Calculated properties

compound	symmetry	system	functional	result
Pb8S5SeTe2	P2/m	under uniaxial strain of +4.5% in the [001] direction	HSE	calculated smallest direct gap 0.568 eV; energy relative to the unstrained cell 9.119 meV/atom; uniaxial stress, positive in tension 2.450 GPa
Co4Sb4SeS3	R3	at the lattice parameters of Ir4Sb4SeS3	HSE03	calculated smallest direct gap 1.366 eV
Zn4HgS2Te3	Cm	-	WC	calculated smallest direct gap 0.659 eV
ScLuO3	R-3c	at the lattice parameters of YLuO3	HSE	calculated smallest direct gap 4.301 eV
NaClF6	R-3m	-	GGA-PBEsol	calculated smallest direct gap 3.156 eV
SrZrN2	R-3m	-	BEEF-vdW	calculated smallest direct gap 0.874 eV
Ba3W2O9	R-3m	at 6 GPa	MGGAC	calculated smallest direct gap 3.468 eV
In2Ga5P7	R3m	uniaxially strained by +4.5% along [0001], zero transverse strain	HSE	calculated smallest direct gap 1.336 eV